BaSrTiZrO6 in F-43m, -2.4% biaxial strain in the (001) plane, other dimensions held | rigid-ion Morse (force field) | strain energy per atom 21.01 meV/atom | ⟨σ_∥⟩ (tension positive) -11.21 GPa